TbOF (P4/nmm) was studied in SevenNet-0 (machine-learned potential), where its formation energy equals -3.76 eV per atom. Within DFT-LDA, CdSe (cadmium selenide) (Cmcm) (remark: doubtful: it includes the strain energy of another functional's geometry) is found to have a formation energy of -0.36 eV per atom. In the lab, CdSe (hexagonal, P63mc) shows a formation enthalpy of -136 kJ/mol. Within hybrid DFT (HSE06), Ta4RhIn (I422) is found to have a formation energy of 0.04 eV per atom. Within DFT (PBEsol), VMoFe (P4/nmm) is found to have a formation energy of -0.08 eV per atom.